{"compound": "X1-lutetium orthosilicate", "method": "r2SCAN+rVV10", "density [g/cm^3]": 7.95, "signed distance to the hull of all other phases (positive above) [meV atom⁻¹]": 11, "cohesive energy of the solid [eV atom⁻¹]": 7.19, "experiment": "Lu2SiO5 (C2/c): density = 7.4 g/cm³ (298 K, Ce-activated)"}
{"compound": "HfSe2", "space_group": "Fd-3m", "method": "DFT-r2SCAN", "density [g/cm^3]": 7.16, "signed distance to the hull of all other phases (positive above) [meV atom⁻¹]": 12, "cohesive energy of the solid [eV atom⁻¹]": 5.35, "experiment": "HfSe2 (P-3m1): density = 7.46 g/cm³"}
{"compound": "Sr5Cu2N4", "space_group": "P4/ncc, no. 130", "method": "DFT-r2SCAN", "density [g/cm^3]": 4.43, "signed distance to the hull of all other phases (positive above) [meV atom⁻¹]": 9, "cohesive energy of the solid [eV atom⁻¹]": 3.88}
{"compound": "NdZnAsO", "space_group": "P4/nmm, no. 129", "method": "DFT-r2SCAN", "density [g/cm^3]": 6.77, "signed distance to the hull of all other phases (positive above) [meV atom⁻¹]": -92}
{"compound": "BaNd2S4", "space_group": "Pnma, no. 62", "method": "DFT-r2SCAN", "density [g/cm^3]": 4.75, "signed distance to the hull of all other phases (positive above) [meV atom⁻¹]": -33, "experiment": "density = 4.83 g/cm³ (CaFe2O4 type, X-ray density)"}
{"compound": "OsSbTe", "space_group": "P21/c", "method": "r2SCAN+rVV10", "density [g/cm^3]": 10.91, "signed distance to the hull of all other phases (positive above) [meV atom⁻¹]": -11, "cohesive energy of the solid [eV atom⁻¹]": 4.71, "experiment": "density = 10.96 g/cm³ (arsenopyrite type, 298 K, X-ray density)"}
{"compound": "Pb4InTe5", "space_group": "I4/mmm", "method": "r2SCAN+rVV10", "density [g/cm^3]": 7.85, "signed distance to the hull of all other phases (positive above) [meV atom⁻¹]": 27, "cohesive energy of the solid [eV atom⁻¹]": 3.19, "DOS(EF) [per eV per atom]": 0.13}
{"compound": "ScRh2Si", "space_group": "Cmcm, no. 63", "method": "DFT-r2SCAN", "density [g/cm^3]": 7.77, "signed distance to the hull of all other phases (positive above) [meV atom⁻¹]": 43, "cohesive energy of the solid [eV atom⁻¹]": 5.92, "DOS(EF) [per eV per atom]": 0.43}
{"compound": "orthorhombic germanium(II) sulfide", "space_group": "Pnma, no. 62", "method": "optB88-vdW", "density [g/cm^3]": 4.01, "signed distance to the hull of all other phases (positive above) [meV atom⁻¹]": -89, "experiment": "density = 4.24 g/cm³ (single crystal, 298 K)"}
{"compound": "Ag8Mg3Ga4IrF28", "space_group": "Pm, no. 6", "method": "DFT-r2SCAN", "density [g/cm^3]": 5.61, "signed distance to the hull of all other phases (positive above) [meV atom⁻¹]": 53, "cohesive energy of the solid [eV atom⁻¹]": 3.96, "DOS(EF) [per eV per atom]": 0.10}
{"compound": "HgCdTeSe", "space_group": "R3m, no. 160", "method": "r2SCAN+rVV10", "density [g/cm^3]": 6.83, "signed distance to the hull of all other phases (positive above) [meV atom⁻¹]": 41, "cohesive energy of the solid [eV atom⁻¹]": 2.22, "DOS(EF) [per eV per atom]": 0.00}
{"compound": "Ca12CrV7O32", "space_group": "P1, no. 1", "method": "DFT-r2SCAN", "density [g/cm^3]": 3.55, "signed distance to the hull of all other phases (positive above) [meV atom⁻¹]": 3, "cohesive energy of the solid [eV atom⁻¹]": 5.96}
{"compound": "TaCo4Be3", "space_group": "P4/mmm, no. 123", "method": "DFT-r2SCAN", "density [g/cm^3]": 9.21, "signed distance to the hull of all other phases (positive above) [meV atom⁻¹]": 9, "cohesive energy of the solid [eV atom⁻¹]": 4.98, "DOS(EF) [per eV per atom]": 0.27}
{"compound": "Ra4CaHf5O15", "space_group": "R-3m, no. 166", "method": "DFT-r2SCAN", "density [g/cm^3]": 9.36, "signed distance to the hull of all other phases (positive above) [meV atom⁻¹]": 42, "cohesive energy of the solid [eV atom⁻¹]": 6.84}
{"compound": "TbRh3In2", "space_group": "P-3m1, no. 164", "method": "DFT-r2SCAN", "density [g/cm^3]": 11.04, "signed distance to the hull of all other phases (positive above) [meV atom⁻¹]": -2, "DOS(EF) [per eV per atom]": 0.51}
{"compound": "Sr2FeTaO6", "space_group": "P21/c, no. 14", "method": "r2SCAN+U", "density [g/cm^3]": 6.73, "signed distance to the hull of all other phases (positive above) [meV atom⁻¹]": -48}
{"compound": "Ba24Bi15SbO64", "space_group": "R3m, no. 160", "method": "DFT-r2SCAN", "density [g/cm^3]": 6.53, "signed distance to the hull of all other phases (positive above) [meV atom⁻¹]": 99, "cohesive energy of the solid [eV atom⁻¹]": 4.51}
{"compound": "Ni3Si4", "space_group": "Pnma, no. 62", "method": "DFT-r2SCAN", "density [g/cm^3]": 5.52, "signed distance to the hull of all other phases (positive above) [meV atom⁻¹]": 110, "cohesive energy of the solid [eV atom⁻¹]": 4.97, "DOS(EF) [per eV per atom]": 0.30}
{"compound": "Zr4Co4Ge7", "space_group": "I4/mmm", "method": "DFT-r2SCAN", "density [g/cm^3]": 8.11, "signed distance to the hull of all other phases (positive above) [meV atom⁻¹]": -1, "cohesive energy of the solid [eV atom⁻¹]": 5.15, "DOS(EF) [per eV per atom]": 0.44}
{"compound": "cesium trifluoromethanolate", "space_group": "P21/c, no. 14", "method": "r2SCAN+rVV10", "density [g/cm^3]": 3.54, "signed distance to the hull of all other phases (positive above) [meV atom⁻¹]": -21, "cohesive energy of the solid [eV atom⁻¹]": 4.52}
{"compound": "distorted perovskite strontium hafnium sulfide", "method": "DFT-r2SCAN", "density [g/cm^3]": 5.17, "signed distance to the hull of all other phases (positive above) [meV atom⁻¹]": 7, "cohesive energy of the solid [eV atom⁻¹]": 5.49}
{"compound": "Mg2CuAg", "space_group": "P4/mmm", "method": "DFT-r2SCAN", "density [g/cm^3]": 5.50, "signed distance to the hull of all other phases (positive above) [meV atom⁻¹]": 30, "cohesive energy of the solid [eV atom⁻¹]": 2.68, "DOS(EF) [per eV per atom]": 0.27}
{"compound": "SrPt3O6", "space_group": "Cmmm, no. 65", "method": "DFT-r2SCAN", "density [g/cm^3]": 10.33, "signed distance to the hull of all other phases (positive above) [meV atom⁻¹]": 27, "cohesive energy of the solid [eV atom⁻¹]": 4.76}
{"compound": "Ag2TeBr6", "space_group": "R-3", "method": "r2SCAN+rVV10", "density [g/cm^3]": 5.23, "signed distance to the hull of all other phases (positive above) [meV atom⁻¹]": 3, "cohesive energy of the solid [eV atom⁻¹]": 2.38}